Calculated properties

## W7Mo (Im-3m), at 300 K
DFT (r2SCAN) results
median free path (heat carriers): 110 nm
median speed (heat carriers): 2.6 km/s
median lifetime (heat carriers): 49 ps

## GaAl3P4 (P-43m, No. 215), at 300 K
DFT (r2SCAN) results
median free path (heat carriers): 230 nm
median speed (heat carriers): 3.7 km/s
median lifetime (heat carriers): 56 ps